Relaxed structures from a DFT study of randomly placed Mn atoms on Mo sites in Mo (Im-3m); 3.0 per 100 lattice sites, begun with parallel moments

They can include metastable forms, forms that only their symmetry keeps from distorting, and reference structures, such as a clean host or a free molecule. Many lattices were held, and may come from another functional. Learned potentials proposed many of the starting structures, and made any amorphous part.

A periodic cell (6 Mn and 194 Mo atoms), relaxed in PBEsol with the lattice free:
200
Lattice="-3.1247 -6.226 -12.4486 3.1239 -12.4369 6.2171 -14.019 -1.5493 4.6541" pbc="T T T"
Mo -4.691 -7.784 -10.896
Mo -6.259 -9.336 -9.341
Mo -3.123 -9.336 -9.345
Mo -6.249 -6.228 -9.342
Mo -3.121 -6.228 -9.34
Mo -1.561 -14 -7.788
Mo -7.806 -10.887 -7.758
Mo -4.69 -10.889 -7.781
Mo -1.562 -10.888 -7.794
Mo -14.008 -7.786 -7.81
Mo -10.931 -7.789 -7.845
Mo -7.816 -7.783 -7.79
Mo -4.686 -7.781 -7.785
Mo -4.683 -4.668 -7.783
Mo -12.463 -12.433 -6.252
Mo -15.575 -9.335 -6.251
Mo -12.462 -9.324 -6.272
Mo -6.241 -15.555 -6.236
Mo -3.122 -15.554 -6.232
Mo -9.342 -12.431 -6.225
Mo -6.254 -12.432 -6.221
Mo -3.127 -12.442 -6.231
Mo -9.352 -9.343 -6.237
Mo -6.254 -9.346 -6.221
Mo -3.125 -9.334 -6.227
Mo -12.464 -6.198 -6.247
Mo -9.363 -6.224 -6.237
Mo -6.244 -6.228 -6.229
Mo -3.119 -6.222 -6.226
Mo -7.796 -17.129 -4.685
Mo -4.686 -17.113 -4.678
Mo -1.557 -17.11 -4.678
Mo -14.02 -13.992 -4.692
Mo -10.9 -13.992 -4.682
Mo -7.795 -13.971 -4.677
Mo -4.686 -13.993 -4.676
Mo -1.55 -13.997 -4.674
Mo -14.012 -10.884 -4.695
Mo -10.876 -10.886 -4.688
Mn -7.799 -10.885 -4.678
Mo -4.715 -10.889 -4.664
Mo -1.568 -10.885 -4.672
Mo -14.02 -7.772 -4.69
Mo -10.907 -7.778 -4.698
Mo -7.8 -7.809 -4.679
Mo -4.685 -7.783 -4.672
Mo -1.56 -7.775 -4.669
Mo -7.804 -4.666 -4.676
Mo -4.68 -4.665 -4.671
Mo -1.55 -4.666 -4.664
Mo -9.33 -18.711 -3.139
Mo -6.251 -18.677 -3.133
Mo -12.452 -15.553 -3.127
Mo -9.343 -15.562 -3.094
Mo -6.242 -15.551 -3.119
Mo -3.122 -15.551 -3.122
Mo 0.007 -15.55 -3.121
Mo -12.455 -12.439 -3.132
Mo -9.334 -12.436 -3.132
Mo -6.247 -12.431 -3.127
Mo -3.125 -12.44 -3.115
Mo 0.006 -12.44 -3.118
Mo -15.58 -9.328 -3.13
Mo -12.457 -9.329 -3.137
Mo -9.337 -9.343 -3.137
Mo -6.246 -9.344 -3.126
Mo -3.123 -9.332 -3.112
Mo -15.578 -6.218 -3.128
Mo -12.458 -6.213 -3.121
Mo -9.349 -6.225 -3.121
Mo -6.239 -6.224 -3.116
Mo -3.115 -6.22 -3.112
Mo -6.24 -3.106 -3.111
Mo -3.114 -3.11 -3.111
Mo -14.011 -17.105 -1.577
Mo -10.887 -17.099 -1.567
Mo -7.801 -17.105 -1.568
Mo -4.683 -17.105 -1.569
Mo -14.014 -13.993 -1.575
Mo -10.888 -14.005 -1.564
Mo -7.8 -14.003 -1.563
Mo -4.682 -13.991 -1.559
Mo -1.558 -13.994 -1.562
Mo -14.017 -10.882 -1.572
Mo -10.896 -10.885 -1.576
Mo -7.787 -10.887 -1.592
Mo -1.563 -10.884 -1.556
Mo -14.015 -7.769 -1.567
Mo -10.903 -7.769 -1.567
Mo -7.795 -7.774 -1.57
Mo -4.68 -7.778 -1.555
Mo -1.554 -7.769 -1.559
Mo -14.014 -4.66 -1.567
Mo -10.903 -4.66 -1.563
Mo -7.795 -4.658 -1.551
Mo -4.671 -4.664 -1.558
Mo -1.524 -4.665 -1.557
Mo -1.545 -1.561 -1.557
Mo -4.684 -10.886 -1.534
Mo -12.45 -18.656 -0.023
Mo -12.42 -15.549 -0.023
Mn -9.338 -15.547 -0.016
Mo -6.265 -15.546 -0.013
Mo -3.129 -15.544 -0.01
Mo 0.004 -15.547 -0.007
Mo -9.337 -12.468 -0.018
Mo -12.451 -12.44 -0.019
Mo -6.226 -12.433 -0.003
Mo -3.129 -12.428 0.005
Mo 0.002 -12.44 -0.005
Mo -12.457 -9.321 -0.012
Mo -9.339 -9.334 -0.015
Mo -6.223 -9.34 -0.001
Mo -3.129 -9.339 0.004
Mo 0.001 -9.326 -0.005
Mo -12.455 -6.215 0.019
Mo -9.349 -6.207 0
Mo -6.236 -6.217 -0.005
Mo -3.117 -6.221 -0.004
Mo 0.014 -6.206 -0.016
Mo -9.331 -3.092 0.047
Mo -6.251 -3.101 0.011
Mo -3.12 -3.109 -0.004
Mo 0.021 -3.121 -0.015
Mo -10.884 -17.092 1.523
Mo -7.797 -17.092 1.525
Mo -10.885 -14.002 1.526
Mo -7.79 -13.998 1.531
Mo -1.561 -13.988 1.548
Mo 1.568 -13.993 1.55
Mo -14.016 -10.876 1.54
Mo -10.89 -10.878 1.539
Mo -7.755 -10.882 1.535
Mn -4.675 -10.881 1.548
Mo -1.589 -10.883 1.549
Mo -7.788 -7.76 1.546
Mo -4.677 -7.802 1.549
Mo -1.555 -4.664 1.547
Mn -7.783 -1.54 1.544
Mo -4.678 -13.962 1.553
Mo 1.557 -10.885 1.552
Mo -14.006 -7.757 1.554
Mo -10.91 -7.752 1.554
Mo -1.563 -7.777 1.551
Mo -13.997 -4.67 1.554
Mo -10.898 -4.655 1.562
Mo -4.688 -4.665 1.56
Mo -7.811 -4.608 1.564
Mo -4.714 -1.555 1.553
Mo -12.45 -15.542 3.087
Mo -9.336 -15.543 3.063
Mo -6.229 -15.542 3.108
Mo -12.455 -12.424 3.093
Mo -9.333 -12.437 3.092
Mo -6.215 -12.425 3.093
Mo -3.127 -12.427 3.098
Mo 0.004 -12.439 3.106
Mo -12.455 -9.289 3.095
Mo -9.34 -9.312 3.099
Mo -6.218 -9.337 3.092
Mo -3.128 -9.338 3.093
Mo -0.003 -9.328 3.107
Mn -12.441 -6.197 3.097
Mo -9.372 -6.183 3.099
Mo -6.245 -6.209 3.106
Mo -3.12 -6.219 3.107
Mo 0.003 -6.215 3.1
Mo -12.425 -3.135 3.097
Mn -9.366 -3.129 3.115
Mo -6.29 -3.094 3.093
Mo -10.891 -13.99 4.647
Mo -10.893 -10.875 4.649
Mo -7.778 -10.879 4.648
Mo -4.674 -10.886 4.63
Mo -10.908 -7.749 4.638
Mo -10.893 -4.654 4.627
Mo -7.795 -4.646 4.645
Mo -7.775 -13.99 4.661
Mo -4.673 -13.989 4.686
Mo -1.56 -13.992 4.665
Mo -1.562 -10.882 4.655
Mo 1.568 -10.885 4.661
Mo -7.789 -7.765 4.653
Mo -4.676 -7.771 4.657
Mo -1.559 -7.771 4.66
Mo -14.01 -1.557 4.653
Mo -9.322 -15.545 6.208
Mo -3.129 -12.45 6.225
Mo -9.331 -12.434 6.207
Mo -6.217 -12.45 6.223
Mo -0.001 -12.44 6.214
Mo -12.455 -9.318 6.2
Mo -9.335 -9.323 6.209
Mo -6.224 -9.326 6.218
Mo -12.454 -6.211 6.173
Mo -10.876 -13.993 7.763
Mo -7.723 -14.007 7.779
Mo -10.894 -10.879 7.762
Mo -7.773 -10.889 7.768
Mo -9.32 -12.45 9.316

A periodic cell (6 Mn and 194 Mo atoms, net moment 11.5 μB), relaxed in PBEsol with the lattice free:
200
Lattice="-3.1262 -6.229 -12.452 3.1254 -12.4442 6.2195 -14.0264 -1.5505 4.6557" pbc="T T T"
Mo -4.692 -7.784 -10.895
Mo -6.255 -9.337 -9.34
Mo -3.122 -9.337 -9.343
Mo -6.248 -6.227 -9.34
Mo -3.117 -6.228 -9.34
Mo -1.562 -14.006 -7.786
Mo -7.802 -10.89 -7.752
Mo -4.687 -10.89 -7.78
Mo -1.563 -10.893 -7.794
Mo -14.024 -7.78 -7.803
Mo -10.925 -7.778 -7.839
Mo -7.811 -7.781 -7.788
Mo -4.682 -7.78 -7.786
Mo -4.684 -4.67 -7.781
Mo -12.465 -9.323 -6.276
Mo -6.246 -15.561 -6.235
Mo -3.126 -15.561 -6.232
Mo -12.472 -12.437 -6.248
Mo -9.351 -12.443 -6.23
Mo -6.246 -12.444 -6.227
Mo -3.124 -12.447 -6.229
Mo -15.58 -9.338 -6.247
Mo -9.355 -9.339 -6.238
Mo -6.245 -9.34 -6.225
Mo -3.122 -9.338 -6.226
Mo -12.468 -6.192 -6.244
Mo -9.36 -6.222 -6.235
Mo -6.243 -6.227 -6.225
Mo -3.119 -6.226 -6.223
Mo -7.799 -17.138 -4.688
Mo -4.686 -17.117 -4.676
Mo -1.557 -17.117 -4.677
Mo -14.03 -13.998 -4.688
Mo -10.908 -14 -4.682
Mo -7.798 -13.979 -4.677
Mo -4.685 -14 -4.676
Mo -1.552 -14.005 -4.672
Mo -14.018 -10.886 -4.691
Mo -10.877 -10.89 -4.684
Mn -7.797 -10.893 -4.68
Mo -4.714 -10.892 -4.662
Mo -1.568 -10.894 -4.672
Mo -14.023 -7.776 -4.69
Mo -10.911 -7.778 -4.696
Mo -7.797 -7.812 -4.676
Mo -4.682 -7.782 -4.67
Mo -1.562 -7.783 -4.668
Mo -7.801 -4.664 -4.672
Mo -4.68 -4.667 -4.666
Mo -1.553 -4.667 -4.664
Mo -9.347 -18.709 -3.134
Mo -6.245 -18.676 -3.127
Mo -12.462 -15.561 -3.125
Mo -9.35 -15.569 -3.093
Mo -6.243 -15.556 -3.12
Mo -3.123 -15.557 -3.118
Mo 0.004 -15.56 -3.115
Mo -12.467 -12.445 -3.13
Mo -9.346 -12.445 -3.125
Mo -6.241 -12.441 -3.122
Mo -3.123 -12.448 -3.115
Mo 0.001 -12.447 -3.116
Mo -15.584 -9.333 -3.127
Mo -12.463 -9.334 -3.138
Mo -9.346 -9.336 -3.13
Mo -6.238 -9.34 -3.118
Mo -3.12 -9.338 -3.112
Mo 0 -9.334 -3.114
Mo -15.587 -6.224 -3.126
Mo -12.466 -6.219 -3.119
Mo -9.352 -6.221 -3.121
Mo -6.239 -6.222 -3.11
Mo -3.117 -6.225 -3.108
Mo -6.241 -3.108 -3.11
Mo -3.117 -3.113 -3.106
Mo -14.024 -17.115 -1.575
Mo -10.9 -17.111 -1.567
Mo -7.795 -17.113 -1.573
Mo -4.68 -17.11 -1.564
Mo -14.024 -14.002 -1.572
Mo -10.905 -14.007 -1.565
Mo -7.801 -14.005 -1.568
Mo -4.681 -14.001 -1.557
Mo -1.556 -14.005 -1.562
Mo -14.024 -10.889 -1.571
Mo -10.903 -10.888 -1.572
Mo -7.791 -10.89 -1.598
Mo -1.564 -10.891 -1.558
Mo -14.023 -7.776 -1.571
Mo -10.909 -7.771 -1.567
Mo -7.796 -7.775 -1.565
Mo -4.677 -7.778 -1.552
Mo -1.555 -7.773 -1.558
Mo -14.024 -4.661 -1.566
Mo -10.911 -4.66 -1.568
Mo -7.799 -4.659 -1.554
Mo -4.67 -4.666 -1.553
Mo -1.522 -4.665 -1.553
Mo -1.547 -1.558 -1.554
Mo -4.683 -10.891 -1.528
Mo -12.458 -18.667 -0.019
Mo -12.433 -15.558 -0.015
Mn -9.351 -15.551 -0.02
Mo -6.269 -15.552 -0.012
Mo -3.126 -15.553 -0.004
Mo 0.007 -15.557 -0.001
Mo -9.349 -12.475 -0.014
Mo -12.463 -12.445 -0.016
Mo -6.237 -12.442 -0.007
Mo -3.124 -12.44 0
Mo 0.001 -12.446 -0.004
Mo -12.466 -9.327 -0.015
Mo -9.348 -9.34 -0.014
Mo -6.233 -9.334 -0.001
Mo -3.124 -9.335 -0.002
Mo -0.002 -9.331 -0.003
Mo -12.465 -6.216 0.023
Mo -9.352 -6.212 -0.004
Mo -6.236 -6.218 0
Mo -3.117 -6.219 0.003
Mo 0.006 -6.214 -0.004
Mo -9.345 -3.096 0.037
Mo -6.244 -3.108 0.005
Mo -3.118 -3.109 0.004
Mo 0.014 -3.111 -0.007
Mo -10.897 -17.108 1.534
Mo -7.792 -17.103 1.533
Mo -10.903 -14.001 1.536
Mo -7.792 -13.995 1.537
Mo -10.9 -10.882 1.541
Mo -7.761 -10.881 1.535
Mn -4.675 -10.887 1.548
Mo -1.593 -10.888 1.549
Mo -14.02 -7.767 1.547
Mo -10.909 -7.762 1.547
Mo -7.793 -7.76 1.548
Mo -14.016 -4.661 1.548
Mo -10.908 -4.655 1.544
Mn -7.789 -1.54 1.542
Mo -4.678 -13.962 1.556
Mo -1.56 -13.998 1.552
Mo 1.564 -13.999 1.554
Mo 1.554 -10.89 1.554
Mo -4.679 -7.809 1.554
Mo -1.564 -7.778 1.554
Mo -4.683 -4.669 1.567
Mo -1.557 -4.663 1.554
Mo -7.804 -4.615 1.556
Mo -4.714 -1.554 1.555
Mo -12.459 -15.553 3.095
Mo -9.343 -15.552 3.061
Mo -6.231 -15.548 3.109
Mo -12.469 -12.427 3.098
Mo -9.346 -12.44 3.096
Mo -6.227 -12.434 3.1
Mo -3.122 -12.44 3.107
Mo 0.002 -12.446 3.11
Mo -12.467 -9.291 3.097
Mo -9.353 -9.312 3.099
Mo -6.233 -9.332 3.103
Mo -3.123 -9.337 3.102
Mo 0 -9.331 3.107
Mn -12.47 -6.214 3.099
Mo -9.381 -6.178 3.1
Mo -6.247 -6.211 3.109
Mo -3.12 -6.219 3.11
Mo 0 -6.217 3.108
Mo -12.429 -3.137 3.098
Mn -9.35 -3.108 3.113
Mo -6.276 -3.102 3.103
Mo -4.677 -10.886 4.628
Mo -10.91 -7.758 4.647
Mo -10.898 -4.655 4.644
Mo -10.903 -13.996 4.651
Mo -7.787 -13.997 4.66
Mo -4.675 -13.993 4.69
Mo -1.557 -14 4.67
Mo -10.907 -10.88 4.651
Mo -7.789 -10.882 4.651
Mo -1.558 -10.884 4.659
Mo 1.566 -10.89 4.664
Mo -7.795 -7.768 4.657
Mo -4.678 -7.772 4.662
Mo -1.556 -7.772 4.663
Mo -7.788 -4.653 4.654
Mo -14.019 -1.553 4.656
Mo -9.335 -15.549 6.203
Mo -9.343 -12.437 6.207
Mo -6.232 -12.444 6.216
Mo -3.124 -12.448 6.223
Mo 0.002 -12.445 6.219
Mo -12.464 -9.324 6.207
Mo -9.341 -9.326 6.213
Mo -6.231 -9.328 6.223
Mo -12.465 -6.215 6.177
Mo -10.889 -13.997 7.765
Mo -7.742 -14.002 7.773
Mo -10.901 -10.883 7.765
Mo -7.78 -10.891 7.772
Mo -9.335 -12.456 9.318

A periodic cell (6 Mn and 194 Mo atoms, net moment 10 μB), relaxed in PBEsol with the lattice free:
200
Lattice="0.0098 -6.2147 -12.4563 -12.4567 -6.218 3.1255 -6.2395 12.4633 -6.2403" pbc="T T T"
Mo -6.23 6.251 -18.659
Mo -7.777 4.699 -17.128
Mo -15.575 0.028 -15.565
Mo -12.456 0.025 -15.57
Mo -6.217 0.024 -15.565
Mo -3.115 0.016 -15.569
Mo -12.457 3.14 -15.574
Mo -9.334 3.137 -15.572
Mo -6.224 3.162 -15.575
Mn -6.225 6.246 -15.571
Mo -17.133 -1.52 -14.001
Mo -14.011 -1.533 -14.015
Mo -10.883 -1.532 -14.015
Mo -7.748 -1.537 -14.015
Mn -4.673 -1.538 -14.022
Mo -4.668 1.544 -14.016
Mo -17.135 1.582 -14.005
Mo -14.016 1.582 -14.011
Mo -10.894 1.577 -14.013
Mo -7.777 1.573 -14.006
Mo -10.897 4.692 -14.018
Mo -7.778 4.692 -14.023
Mo -4.675 4.684 -14.023
Mo -9.335 -6.194 -12.454
Mo -15.571 -3.086 -12.453
Mo -12.452 -3.088 -12.454
Mo -6.224 -3.089 -12.46
Mo -3.117 -3.087 -12.467
Mo -15.603 0.025 -12.452
Mo -12.464 0.023 -12.454
Mo -9.338 0.017 -12.451
Mo -6.222 0.011 -12.461
Mo -3.119 0.01 -12.462
Mo -15.576 3.135 -12.455
Mo -12.456 3.135 -12.455
Mo -6.225 3.128 -12.458
Mo -9.338 6.245 -12.465
Mo -6.226 6.24 -12.491
Mo -6.234 9.352 -12.467
Mo -3.102 -6.207 -12.449
Mo -9.337 -3.087 -12.435
Mo -9.34 3.129 -12.442
Mo -14.041 -7.756 -10.889
Mo -10.902 -7.756 -10.89
Mo -7.778 -7.76 -10.893
Mo -4.658 -7.766 -10.895
Mo -1.542 -4.663 -10.89
Mo -14.012 -4.646 -10.903
Mo -10.888 -4.638 -10.893
Mo -7.786 -4.641 -10.893
Mo -4.665 -4.649 -10.903
Mo -14.011 -1.534 -10.895
Mo -10.891 -1.542 -10.892
Mo -7.786 -1.536 -10.895
Mo -4.668 -1.544 -10.937
Mo -1.554 -1.546 -10.904
Mo -17.132 1.577 -10.899
Mo -14.011 1.576 -10.883
Mo -10.893 1.575 -10.89
Mo -7.789 1.575 -10.866
Mo -4.678 1.568 -10.9
Mo -14.016 4.692 -10.9
Mo -10.9 4.688 -10.899
Mo -7.787 4.684 -10.896
Mo -4.672 4.682 -10.905
Mo -7.79 7.797 -10.906
Mo -6.229 6.238 -9.352
Mo -12.452 -9.317 -9.327
Mo -9.333 -9.309 -9.333
Mo -12.452 -6.199 -9.337
Mo -9.335 -6.171 -9.339
Mo -6.214 -6.203 -9.34
Mo -3.069 -6.213 -9.34
Mo -15.559 -3.093 -9.333
Mo -12.422 -3.089 -9.337
Mn -9.336 -3.093 -9.343
Mo -6.261 -3.091 -9.345
Mo -3.117 -3.102 -9.347
Mo -15.572 0.024 -9.336
Mo -12.451 0.018 -9.334
Mo -9.345 -0.007 -9.336
Mo -6.244 0.02 -9.339
Mo -3.121 0.014 -9.345
Mo -15.572 3.137 -9.334
Mo -12.452 3.129 -9.334
Mo -9.339 3.114 -9.297
Mo -6.239 3.126 -9.335
Mo -3.121 3.127 -9.343
Mo -12.462 6.246 -9.347
Mo -9.343 6.234 -9.341
Mo -6.233 9.353 -9.347
Mo -10.892 -7.761 -7.776
Mo -7.777 -7.763 -7.777
Mo -4.666 -4.657 -7.787
Mo -1.542 -4.667 -7.788
Mo -14.011 -4.647 -7.777
Mo -10.892 -4.642 -7.788
Mo -7.787 -4.636 -7.79
Mo -14.012 -1.532 -7.776
Mo -10.891 -1.534 -7.789
Mo -7.795 -1.509 -7.791
Mo -4.68 -1.541 -7.8
Mo -1.554 -1.549 -7.789
Mo -17.128 1.578 -7.775
Mo -10.864 1.578 -7.774
Mn -7.788 1.565 -7.797
Mo -4.715 1.57 -7.786
Mo -7.796 4.642 -7.779
Mo -17.138 4.694 -7.786
Mo -14.016 4.685 -7.781
Mo -10.894 4.676 -7.787
Mo -4.68 4.683 -7.775
Mo -10.904 7.795 -7.792
Mo -7.781 7.787 -7.789
Mo -14.004 1.576 -7.745
Mo -9.343 -3.081 -6.263
Mo -12.451 -9.353 -6.217
Mo -12.458 -6.214 -6.219
Mo -9.337 -6.204 -6.225
Mo -6.218 -6.213 -6.222
Mo -12.455 -3.089 -6.226
Mo -6.233 -3.094 -6.236
Mo -3.115 -3.101 -6.229
Mo -15.569 0.024 -6.213
Mo -12.461 0.031 -6.217
Mo -6.245 0.024 -6.231
Mo -3.125 0.011 -6.23
Mo -9.344 0.058 -6.239
Mo -15.563 3.124 -6.217
Mo -12.43 3.125 -6.224
Mn -9.351 3.133 -6.223
Mo -6.277 3.12 -6.233
Mo -3.134 3.126 -6.227
Mo -15.579 6.244 -6.227
Mo -12.458 6.237 -6.231
Mo -9.344 6.206 -6.229
Mo -6.234 6.232 -6.229
Mo -9.35 9.345 -6.236
Mo -6.232 9.354 -6.229
Mo -10.893 -7.768 -4.661
Mo -7.784 -4.653 -4.673
Mo -4.666 -4.66 -4.67
Mo -14.028 -4.641 -4.662
Mo -10.901 -4.65 -4.67
Mo -14.017 -1.503 -4.665
Mo -10.907 -1.532 -4.673
Mo -7.793 -1.532 -4.681
Mo -4.676 -1.546 -4.675
Mo -1.558 -1.55 -4.671
Mo -17.101 1.577 -4.661
Mn -14.018 1.577 -4.665
Mo -10.929 1.575 -4.679
Mo -7.809 1.578 -4.72
Mo -4.688 1.573 -4.675
Mo -1.562 1.565 -4.673
Mo -17.131 4.687 -4.666
Mo -14.015 4.652 -4.672
Mo -10.898 4.672 -4.682
Mo -7.788 4.675 -4.677
Mo -14.022 7.79 -4.674
Mo -10.903 7.793 -4.676
Mo -7.79 7.794 -4.675
Mo -4.674 7.791 -4.675
Mo -4.683 4.679 -4.638
Mo -12.46 -6.208 -3.104
Mo -9.34 -6.213 -3.104
Mo -12.466 -3.09 -3.108
Mo -9.348 -3.093 -3.124
Mo -6.231 -3.101 -3.116
Mo -3.112 -3.106 -3.11
Mo -15.571 0.023 -3.109
Mo -12.468 0.027 -3.117
Mo -9.348 0.024 -3.125
Mo -6.235 0.017 -3.118
Mo -3.12 0.015 -3.114
Mo -15.57 3.124 -3.116
Mo -12.464 3.124 -3.125
Mo -9.347 3.127 -3.14
Mo -6.232 3.13 -3.118
Mo -3.128 3.13 -3.113
Mo -9.345 6.233 -3.118
Mo -7.784 -4.657 -1.552
Mo -1.556 -1.552 -1.55
Mo -10.901 -1.537 -1.553
Mo -7.79 -1.54 -1.558
Mo -4.673 -1.54 -1.556
Mo -14.017 1.577 -1.586
Mo -10.906 1.573 -1.562
Mo -7.788 1.574 -1.569
Mo -4.678 1.598 -1.558
Mo -1.562 1.567 -1.553
Mo -10.902 -4.653 -1.548
Mo -14.023 -1.536 -1.548
Mo -12.458 -6.211 0.023
Mo -12.465 -3.094 0.01
Mo -9.345 -3.099 0.005
Mo -6.226 -3.105 0.004
Mo -12.464 0.015 0
Mo -6.229 0.011 -0.002
Mo -10.899 -4.658 1.572

A periodic cell (6 Mn and 194 Mo atoms), relaxed in PBEsol with the lattice free:
200
Lattice="-0.0001 12.446 6.2238 -0.0009 6.2219 -12.4453 -15.5792 0.0005 -0.0009" pbc="T T T"
Mo -14.023 7.776 -10.893
Mo -10.906 7.775 -10.892
Mo -7.787 7.773 -10.892
Mo -4.676 7.77 -10.894
Mo -1.562 7.781 -10.894
Mo -12.463 6.219 -9.335
Mo -9.346 6.212 -9.329
Mo -6.225 6.205 -9.335
Mo -3.119 6.186 -9.334
Mo -0.012 6.214 -9.335
Mo -12.466 9.335 -9.335
Mo -9.344 9.333 -9.334
Mo -6.231 9.331 -9.335
Mo -3.118 9.328 -9.344
Mo -0.004 9.338 -9.336
Mo -6.226 12.449 -9.325
Mo -10.893 4.648 -7.769
Mo -7.794 4.643 -7.766
Mo -4.667 4.644 -7.786
Mo -1.577 4.648 -7.785
Mo -14.025 4.659 -7.778
Mo -14.026 7.774 -7.777
Mo -10.903 7.771 -7.775
Mo -7.785 7.768 -7.775
Mo -4.674 7.77 -7.777
Mo -1.565 7.772 -7.775
Mo -14.025 10.893 -7.777
Mo -10.904 10.893 -7.774
Mo -7.786 10.892 -7.77
Mo -4.672 10.891 -7.772
Mo -1.563 10.897 -7.782
Mo -14.03 14.004 -7.782
Mo -10.904 14.008 -7.781
Mo -7.786 14.004 -7.77
Mo -4.668 14.004 -7.774
Mo -1.562 14.003 -7.804
Mo -12.459 6.213 -6.222
Mo -9.345 6.185 -6.222
Mo -6.237 6.214 -6.222
Mo -3.12 6.21 -6.222
Mo -0.006 6.219 -6.221
Mo -12.465 9.335 -6.221
Mo -9.344 9.324 -6.22
Mo -6.227 9.339 -6.215
Mo -3.119 9.335 -6.222
Mo -0.005 9.335 -6.221
Mo -12.463 12.449 -6.22
Mo -9.339 12.447 -6.214
Mo -0.004 12.449 -6.226
Mo -6.23 12.45 -6.187
Mo -3.122 12.453 -6.216
Mo -12.463 15.557 -6.227
Mo -9.346 15.557 -6.216
Mo -6.225 15.554 -6.211
Mo -3.12 15.557 -6.194
Mo -0.009 15.557 -6.223
Mo -10.893 4.641 -4.68
Mo -1.576 4.648 -4.661
Mo -14.026 4.66 -4.668
Mo -7.793 4.65 -4.68
Mo -4.668 4.651 -4.662
Mo -14.024 7.775 -4.666
Mo -10.904 7.772 -4.665
Mo -7.785 7.775 -4.666
Mo -4.675 7.776 -4.665
Mo -1.563 7.771 -4.655
Mo -14.023 10.894 -4.661
Mo -10.898 10.893 -4.652
Mo -4.686 10.908 -4.65
Mo -1.565 10.896 -4.663
Mo -14.025 14.002 -4.663
Mo -10.899 14.001 -4.657
Mo -1.577 14.013 -4.66
Mo -14.03 17.109 -4.668
Mo -10.903 17.109 -4.672
Mo -7.782 17.104 -4.662
Mo -4.664 17.093 -4.653
Mo -1.574 17.099 -4.654
Mo -7.776 10.904 -4.648
Mo -7.771 13.991 -4.644
Mo -4.675 14.003 -4.639
Mo -12.47 3.107 -3.118
Mo -9.338 3.106 -3.149
Mo -6.205 3.112 -3.122
Mn -3.117 3.112 -3.124
Mo -0.035 3.109 -3.114
Mo -12.462 6.221 -3.111
Mo -9.347 6.219 -3.117
Mo -6.226 6.229 -3.11
Mo -3.118 6.194 -3.109
Mo -0.008 6.217 -3.106
Mo -12.464 9.335 -3.103
Mo -9.337 9.342 -3.104
Mo -3.123 9.34 -3.105
Mo -0.002 9.334 -3.103
Mo -6.231 9.37 -3.107
Mo -12.453 12.445 -3.102
Mo -0.018 12.45 -3.106
Mo -9.312 12.451 -3.098
Mn -6.215 12.459 -3.101
Mo -3.149 12.476 -3.107
Mo -9.331 15.549 -3.076
Mo -6.209 15.523 -3.102
Mn -3.132 15.543 -3.096
Mo -12.466 15.554 -3.105
Mo -0.035 15.553 -3.108
Mo -10.905 1.549 -1.569
Mo -14.029 1.555 -1.56
Mo -7.783 1.555 -1.566
Mo -4.663 1.566 -1.573
Mo -1.572 1.565 -1.571
Mo -14.026 4.665 -1.56
Mo -10.906 4.667 -1.562
Mo -7.784 4.668 -1.564
Mo -4.664 4.656 -1.572
Mo -1.57 4.661 -1.564
Mo -14.027 7.779 -1.552
Mo -10.903 7.787 -1.551
Mo -7.788 7.786 -1.557
Mo -4.67 7.781 -1.553
Mo -7.779 10.911 -1.558
Mo -4.686 10.911 -1.565
Mo -14.023 14 -1.553
Mo -7.782 14.001 -1.553
Mo -4.679 14.002 -1.571
Mo -1.579 14.011 -1.562
Mo -1.561 7.777 -1.523
Mo -14.018 10.894 -1.547
Mo -10.898 10.898 -1.52
Mo -1.566 10.891 -1.548
Mo -10.886 14.005 -1.536
Mo -12.464 3.111 -0.004
Mo -9.346 3.112 -0.013
Mo -6.224 3.11 -0.01
Mo -3.118 3.114 -0.034
Mo -0.007 3.113 -0.007
Mo -12.467 6.231 -0.001
Mo -9.345 6.232 -0.002
Mo -6.226 6.228 0.001
Mo -3.105 6.232 0.005
Mo -0.013 6.235 0.011
Mo -12.456 9.35 0.012
Mo -6.228 9.346 -0.004
Mo -3.106 9.326 0.013
Mo -0.01 9.327 0.012
Mo -9.355 9.36 0.012
Mo -12.446 12.439 0.013
Mo 0 12.441 0.003
Mo -9.347 12.471 0.004
Mo -6.239 12.452 -0.031
Mo -3.124 12.453 -0.004
Mo -12.43 15.548 0.001
Mo -6.252 15.548 -0.005
Mn -9.345 15.552 0
Mo -3.129 15.553 0.001
Mo -0.007 15.552 0.001
Mo -7.816 10.901 1.548
Mo -4.677 10.895 1.549
Mo -10.895 13.98 1.544
Mo -7.8 14.01 1.536
Mo -14.029 4.674 1.552
Mo -10.905 4.679 1.555
Mo -7.786 4.668 1.554
Mo -4.667 4.672 1.55
Mo -1.559 4.699 1.55
Mo -14.05 7.786 1.553
Mo -10.911 7.816 1.553
Mo -7.782 7.789 1.554
Mo -4.639 7.783 1.555
Mn -1.564 7.784 1.556
Mo -14 10.889 1.554
Mn -10.902 10.902 1.553
Mo -1.554 10.865 1.555
Mo -14.018 13.995 1.553
Mo -4.667 14.014 1.557
Mo -1.574 14.002 1.559
Mo -12.465 6.232 3.109
Mo -9.346 6.232 3.111
Mo -3.103 6.237 3.1
Mo -0.015 6.239 3.099
Mo -12.457 9.349 3.096
Mo -9.354 9.349 3.099
Mo -6.231 9.34 3.11
Mo -3.107 9.335 3.11
Mo -0.009 9.327 3.099
Mo -12.452 12.434 3.096
Mo -9.358 12.439 3.089
Mo -0.006 12.445 3.109
Mo -6.229 12.452 3.097
Mo -3.117 12.474 3.106
Mo -10.903 10.89 4.635
Mo -14.018 10.892 4.66
Mo -7.792 10.891 4.66
Mo -4.675 10.896 4.668
Mo -1.564 10.888 4.666
Mo -12.465 12.443 6.214
Mo -9.345 12.443 6.215
Mo -6.229 12.442 6.216
Mo -3.118 12.443 6.22
Mo -0.004 12.443 6.22
